formula	system	method	remark	classical hole capture barrier at charge -2 from the configuration coordinate diagram [eV]	non-radiative hole-capture barrier by Marcus theory, starting from charge state -2 [eV]
monoclinic HfO2	defect pair of interstitial hydrogen and hafnium-site yttrium, net spin 1 μB at charge -1 and 0 μB at charge -2, in a metastable form at charge -1	HISS	one charge is never the lowest (negative U); the pair isn't bound at some charges; the host also self-traps holes; such barriers missed their lab check, and real ones can be far lower	0.65	0.24